Computed values

## gaseous MoCl(NCMe)2, name: bis(acetonitrile)chloromolybdenum
binary-encounter-Bethe (BEB) theory on G0W0 levels//ωB97X-D3(BJ) results
remark: not checked against measurements
total electron ionization cross section at 50 eV: 21.2 Å²
total electron ionization cross section at 70 eV: 22.4 Å²
total electron ionization cross section at 100 eV: 21.8 Å²
total electron ionization cross section at 200 eV: 17.4 Å²
total electron ionization cross section at 500 eV: 10.2 Å²
total electron ionization cross section at 1000 eV: 6.19 Å²

## gaseous Ta(OEt)2, name: diethoxotantalum
binary-encounter-Bethe (BEB) theory on G0W0 levels//ωB97X-D3(BJ) results
remark: not checked against measurements; a ground state's spin is unsure
total electron ionization cross section at 50 eV: 20.9 Å²
total electron ionization cross section at 70 eV: 21.8 Å²
total electron ionization cross section at 100 eV: 21.1 Å²
total electron ionization cross section at 200 eV: 16.7 Å²
total electron ionization cross section at 500 eV: 9.84 Å²
total electron ionization cross section at 1000 eV: 5.97 Å²